When an In vacancy neighboring a Ga dopant on an In site in bixbyite In2O3 (Ia-3, cubic) (lowest-energy structure taken separately for each charge) is calculated with HSE (remark: an unsure charge correction; its two charges lie on unlike sites or axes; not checked against measurements), the pressure coefficient of the (-1/-3) transition level relative to the valence band maximum is 29 meV/GPa and the pressure coefficient of the (-1/-3) transition level relative to the conduction band, as depth below the CBM is 8 meV/GPa.